| formula | functional | shortest distance across [Å] | interface dipole [eV] |
|---|---|---|---|
| stannite-type Cu2CdSnTe4(001) covered by orthorhombic V2B3(010) | r2SCAN+rVV10 | 2.13 | -0.456 |
| tetragonal SnO(001) covered by rock-salt NbN(100) | r2SCAN+rVV10 | 3.04 | -0.498 |
| monoclinic La2SiO5(010) covered by face-centered cubic Pt(111), coincidence cell 2 | r2SCAN+rVV10 | 2.03 | 1.07 |
| orthorhombic Ca3VN3(001) covered by orthorhombic YSi(001) | r2SCAN+rVV10 | 2.40 | 0.605 |
| defect chalcopyrite ZnIn2Te4(001) covered by CsCl-type TiRe(100), coincidence cell 2 | r2SCAN+rVV10 | 2.67 | -0.0173 |
| tetragonal Ba4Sb2O(101) covered by tetragonal Ti4O5(101) | r2SCAN+rVV10 | 1.90 | 2.60 |
| cubic Si(100) covered by tetragonal LaCuOS(102) | r2SCAN+rVV10 | 1.68 | -1.53 |